formula & case & method & remark & result \\
\hline
gaseous TaS2 & name: tantalum disulfide & binary-encounter-Bethe (BEB) theory on Hartree-Fock orbitals with an ωB97M-V threshold & not checked against measurements & total electron-impact ionization cross section at 10 eV 0.376 Å² \\
gaseous RhI(CO)2 & name: dicarbonyliodorhodium & binary-encounter-Bethe (BEB) theory on G0W0 levels//ωB97X-D3(BJ) & not checked against measurements & total electron-impact ionization cross section at 10 eV 0.476 Å²; total electron-impact ionization cross section at 12 eV 1.89 Å²; total electron-impact ionization cross section at 15 eV 4.20 Å²; total electron-impact ionization cross section at 20 eV 7.56 Å²; total electron-impact ionization cross section at 30 eV 12.6 Å²; total electron-impact ionization cross section at 50 eV 16.4 Å² \\